First-principles data

## LiNbO3-type lithium tantalate, Co at an interstitial site
r2SCAN results
nearest-neighbour Co–O distance, charge state +4: 1.84 Å
nearest-neighbour Co–O distance, charge state +3: 1.90 Å
nearest-neighbour Co–O distance, charge state +2: 2.02 Å
nearest-neighbour Co–O distance, charge state +1: 2.11 Å

## ditantalum nitride (space group P-31m, trigonal), C at an interstitial site, most stable site, C takes a site of N and pushes that atom out, C next to 6 Ta, host N displaced off the lattice sites, C taken from diamond
r2SCAN results
remark: not checked against measurements; the lowest interstitial has a host atom off its site, which may take a high barrier to reach; in the undisturbed crystal it would dissolve less, bind to vacancies more strongly and perhaps move faster
energy of solution ΔE_sol (ZPE not included): -0.35 eV

## (0001)-oriented β-Si3N4 with 6.0 NH2 and 6.0 NH surface species per nm², band of the N-C stretch of CH3 bonded to N (mixed with the C-C stretch of CH3 bonded to C; the lower in wavenumber of 2 such; one mode per cell) at the reacting site before the step N-Hf(NH2)(NEtMe)2* + NH3 → N-Hf(NH2)2(NEtMe)* + HNEtMe (earlier: Hf(NEtMe)4 binds at N-H and loses NEtMe as HNEtMe, then NH3 replaces the grafted group's NEtMe with NH2, releasing HNEtMe), A_cell = 1.5 nm²
rev-vdW-DF2 results
bond length averaged over the stretching bonds: 1.455 Å

## clean Cu(110), ordered monolayer of the carboxylic acid C13H26O2 (R-COOH → RCOO* + ½ H2, R = dodecyl), 4.46 molecules per square nanometre, with 2 in the computational cell
rev-vdW-DF2 results
remark: this kind of calculation missed its lab check; such changes were mostly too negative; a thicker slab binds a little more weakly
Φ_coated − Φ_uncoated: -0.48 eV